Calculated properties

According to PBEsol, Tl3FeCl5 in #69 has a largest spin moment on one atom of 3.294 μB.
According to HSE06, a neutral N interstitial in HfRu2FeC in P4/mmm (30-atom cell, from the pure elements) (remark: doubtful: it includes the strain energy of another functional's geometry) has a formation energy of 1.20 eV.
At the SevenNet-l3i5 (machine-learned potential) level, N at the O position (2-fold site) in CdPtRh2O6 in #65 (on 1 of 24 sublattice sites) shows a substitution energy of 3.09 eV.
According to HSE06, a neutral vanadium vacancy in ZrTaV4 in #216 (24-atom supercell) has a density of states within about 0.4 eV of the Fermi level of 1.009 states/eV per atom.
According to SevenNet-l3i5 (machine-learned potential), P at the S position in titanium(IV) sulfide in #141 (on 1 of 32 sublattice sites) has a substitution energy of 1.80 eV.
According to r²SCAN, Cu7Zn2Ga2 in #44 has a density of states within about 0.4 eV of the Fermi level of 0.262 states/eV per atom.
At the TASK level, Hf3Te2 in #139 shows a density of states within about 0.4 eV of the Fermi level of 0.419 states/eV per atom.
According to BLYP, a neutral Ag-on-In antisite in AgInGa2 in P4/mmm (32-atom cell) has a density of states within about 0.4 eV of the Fermi level of 0.383 states/eV per atom.
At the rVV10 level, YCoAl5 in #123 shows a density of states within about 0.4 eV of the Fermi level of 0.311 states/eV per atom.
At the HSE06 level, a neutral Ge antisite on the Al site in BaAlGe in #194 (relative to the pure elements, supercell of 48 atoms) (remark: doubtful: it includes the strain energy of another functional's geometry) shows a formation energy of 0.00 eV.
According to BEEF-vdW, S substituting for Cl in Ba3SiCl2 in Immm (1 in 10) has a calculated gap between filled and empty levels of 0.000 eV.
At the HISS level, the (010) facet of Pb3CdSeTe3 in #8 (11.0 Å slab) shows an electron affinity of 3.93 eV.
At the r²SCAN level, LaRhPdSbAs in #129 shows a density of states within about 0.2 eV of the Fermi level of 0.405 states/eV per atom.
According to PBEsol, Sc4HfPd5 in #123 has a volume of 17.5 Å³ per atom.
At the B3PW91 level, Au at the Nb position in M-fergusonite lutetium niobate (on 1 of 4 sublattice sites) shows a calculated widest gap near the Fermi level of 3.403 eV and a calculated gap between filled and empty levels of 3.403 eV.
According to r²SCAN, a neutral Li interstitial in ScInAl2N4 in P3m1 (32-atom cell) has a largest shift of a host atom of 0.106 Å.
According to PET-MAD-S 1.6+D3(BJ) (machine-learned potential), Sc3Ag3Te2Se4 in #12 has a volume of 22.9 Å³ per atom.
According to mTASK, a neutral Ga vacancy (site 1 of 8) in ordered GaSe0.375S0.625 in #1 (32-atom supercell) (remark: doubtful) has a net spin moment of the cell of 1 μB.
According to r²SCAN, the (11-20) surface of Be2Hf in P6/mmm (3.8 Å film) has a surface energy of 2.55 J/m².
At the HSE06 level, Bi at the Ta position in Sr2TaRuO6 in #225 (on 1 of 4 sublattice sites) shows a net spin moment of the cell of 5.998 μB and a largest spin moment on one atom of 1.518 μB.
According to PET-OMat-S (machine-learned potential), TaNb2W4Cr in #12 has a volume of 16.4 Å³ per atom.
At the r2SCAN+D3(BJ) level, Nb at the Hf position in Hf2TiGeO8 in #10 (on 1 of 4 sublattice sites) (remark: doubtful) shows a net spin moment of the cell of 0.938 μB.
According to B1WC, Bi5AsSb2Se4Te8 in #6 (remark: doubtful: it includes the strain energy of another functional's geometry) has an energy of mixing from Bi3SbSe2Te4 and As3SbSe2Te4 in the R3m structure of 8.418 meV/atom.
At the HSE06 level, neutral F in an interstitial position in SrSbAsO6 in #149 (27-atom supercell) shows a largest shift of a host atom of 0.295 Å.